First-principles data

At the HSE06 on r2SCAN+rVV10 geometries level, a SrTiO3–LaAlO3 perovskite superlattice with (111) orientation (alternating layers 3 and 1 cation planes thick, mechanically free) (remark: not checked against measurements) shows an energy relative to 0.75 perovskite SrTiO3 + 0.25 perovskite LaAlO3 of 33.4 meV per formula unit.